DFT results

clean (110) facet of Mo, dicarbonyl(methylcyclopentadienyl)(nitrosyl)molybdenum adsorbed on a full inhibitor layer of (dimethylamino)trimethylsilane (bound by SiMe3(NMe2) → SiC5H14N* + ½ H2; 2.0 per nm²), less one molecule per cell,, A = 1.54 nm² per cell
functional: r²SCAN+rVV10
remark: the adsorbed molecule has taken so much charge that it has all but reacted
d_min(Mo_mol–Mo_surf): 2.70 Å